Calculated properties

We ran r2SCAN meta-GGA on V substituting for Rh at the unstable stacking fault for 1/6[11-2] slip on (111) in rhodium metal [Fm-3m] and found that its Bader charge of V at the site nearest the fault plane is 1.29 e, its d_NN(V), site closest to fault plane is 2.597 Å, its Bader charge of V far from the fault is 1.30 e, its shortest bond length of V in the bulk-like region away from the fault is 2.65 Å and its defect relaxation volume away from the fault, in the bulk-like region is -1.0 Å³.
When isolated V atom on suspended pristine graphene (relaxed adsorption geometry) is calculated with r²SCAN+rVV10, the net Bader charge of V is 0.59 e and the shortest V-C distance is 2.30 Å.
When (111) cleavage through a layer of substitutional V on Cu sites in copper [Fm-3m] (V coverage 4.52 atoms nm⁻² or 1 per 4 primitive 1×1 cells, no net cell charge, cleavage through a 2.06 Å interlayer gap, V on the relaxed free surface after separation) is calculated with r2SCAN meta-GGA, the V Bader charge is 0.89 e, the minimum V-Cu distance is 2.542 Å, the signed perpendicular distance Δz of V above the outermost atom of the host is 0.28 Å and the V magnetic moment is 2.21 μB.
When a V atom (in C6H14O3V; bonded to 3 O, and to O of the surface) of the adsorbed product of the step O-H* + VO(OiPr)3 → O-VO(OiPr)2* + iPrOH on SiO₂(101) (α-cristobalite, single SiOH: 4.9 nm⁻²) (surface coverage 0.61 nm⁻²) is calculated with r²SCAN on r²SCAN+rVV10 geometries (remark: the product may have lower forms), the V Bader charge (ground state) is 2.20 e, the atoms-in-molecules (AIM) charge on V with the core vacancy present and its charge counted is 1.91 e and the number of electrons gained by the adsorbate on core-hole formation from Bader analysis, which overestimates the charge transfer is 0.33.
We ran r2SCAN meta-GGA on V replacing Mo at the coherent twin interface with (112) twin plane in molybdenum [Im-3m] and found that its Bader charge of V at the site nearest the fault plane is 0.73 e, its d_NN(V), site closest to fault plane is 2.693 Å, its Bader charge of V far from the fault is 0.74 e, its shortest bond length of V in the bulk-like region away from the fault is 2.707 Å and its defect relaxation volume away from the fault, in the bulk-like region is -2.4 Å³.
When one vanadium atom on free-standing monolayer 1H-MoS₂ with oxygen in place of one sulfur of the upper face (adsorption from the upper side, relaxed) is calculated with r²SCAN+rVV10, the net Bader charge of V is 1.25 e, the Hirshfeld magnetic moment of V is 2.33 μB, the total spin moment of the cell is 3 μB, the shortest V-O distance is 1.79 Å, the shortest V-S distance is 2.39 Å and the shortest V-Mo distance is 2.54 Å.
We ran r2SCAN meta-GGA on vanadium on a nickel site at an antiphase domain boundary lying on (110) in nickel monoaluminide [Pm-3m] (fault vector 1/2[1-11], slid laterally off the ideal configuration) and found that its Bader charge of V at the site nearest the fault plane is 0.13 e, its d_NN(V), site closest to fault plane is 2.537 Å, its Bader charge of V far from the fault is 0.01 e, its shortest bond length of V in the bulk-like region away from the fault is 2.561 Å and its defect relaxation volume away from the fault, in the bulk-like region is 6.5 Å³.
We ran r²SCAN+rVV10 on single V atom on Se-deficient freestanding monolayer 1T-PtSe₂, one Se atom removed from the top surface (adsorption from the upper side, relaxed) and found that its net Bader charge of V is 1.26 e, its Hirshfeld magnetic moment of V is 1.44 μB, its total spin moment of the cell is 1 μB and its shortest V-Pt distance is 2.39 Å.
When an V atom inserted into amorphous WN (largest-void insertion with ionic relaxation, mean of the per-site values) is calculated with r2SCAN meta-GGA (remark: a learned potential made the glass), the Bader effective charge of V at its stable site, positive for electron loss is 1.48 e, the V_Bader(V) at the energy minimum is 9.0 Å³, the local moment on the V atom at its resting site is 0.8 μB and the minimum interatomic distance to V at its resting site is 1.96 Å.
When an V atom inserted into amorphous SiO₂ (defect charge 0, energetically preferred site of each cell, arithmetic mean over cells) is calculated with r2SCAN meta-GGA (remark: a learned potential made the glass), the net Bader charge of V is 1.39 e and the total spin moment of the cell is 3 μB.
When V on Ru's site at the coherent twin boundary on (10-11) in Ru [P63/mmc] is calculated with r2SCAN meta-GGA, the Bader charge of V on the tighter site in the fault plane is 1.15 e, the distance from V to its nearest atom, on the tighter site in the fault plane is 2.468 Å, the Bader charge of V far from the fault is 1.17 e, the shortest bond length of V in the bulk-like region away from the fault is 2.631 Å and the defect relaxation volume away from the fault, in the bulk-like region is -0.3 Å³.
When cleavage through a sheet of V on Co sites in the (0001) plane of Co [P63/mmc] (4.78 V per nm² or 1 per 4 primitive cells of the plane, neutral cell, cut between atomic planes 1.98 Å apart, with V on the relaxed surface after cleaving) is calculated with DFT (PBEsol), the V Bader charge is 0.86 e, the minimum V-Co distance is 2.429 Å, the signed perpendicular distance Δz of V above the outermost atom of the host is 0.04 Å and the V magnetic moment is 1.21 μB.
We ran r2SCAN meta-GGA on vanadium trialuminide [I4/mmm] (tetragonal D0_22-ordered, space group I4/mmm (No. 139)) and found that its Bader charge of V (on the site beside 12 Al) is -0.06 e and its Bader charge of Al (on the site beside 4 V and 8 Al) is 0.14 e.
We ran rev-vdW-DF2 on one V atom on a free-standing trigonal-prismatic (1H) NbS₂ monolayer missing one S atom from its upper face (as-landed position, atom supplied from below) and found that its net Bader charge of V is 1.09 e, its Hirshfeld magnetic moment of V is 0.00 μB, its total spin moment of the cell is 0 μB, its shortest V-S distance is 2.17 Å and its shortest V-Nb distance is 2.83 Å.
We ran r2SCAN meta-GGA on an V atom inserted into amorphous Ru₅₀Ta₅₀ (largest-void insertion with ionic relaxation, mean of the per-site values) (remark: a learned potential made the glass) and found that its Bader effective charge of V at its stable site, positive for electron loss is 0.74 e, its V_Bader(V) at the energy minimum is 10.8 Å³, its local moment on the V atom at its resting site is 0.4 μB and its minimum interatomic distance to V at its resting site is 2.33 Å.
When V replacing W at the coherent twin interface with (112) twin plane in tungsten [Im-3m] is calculated with r2SCAN meta-GGA, the Bader charge of V at the site nearest the fault plane is 0.87 e, the d_NN(V), site closest to fault plane is 2.708 Å, the Bader charge of V far from the fault is 0.87 e, the shortest bond length of V in the bulk-like region away from the fault is 2.728 Å and the defect relaxation volume away from the fault, in the bulk-like region is -2.5 Å³.
When an V atom inserted into amorphous Ta₃₆Si₁₄N₅₀ (largest-void insertion with ionic relaxation, mean of the per-site values) is calculated with r2SCAN meta-GGA (remark: a learned potential made the glass), the Bader effective charge of V at its stable site, positive for electron loss is 1.25 e, the V_Bader(V) at the energy minimum is 10.3 Å³, the local moment on the V atom at its resting site is 1.40 μB and the minimum interatomic distance to V at its resting site is 2.02 Å.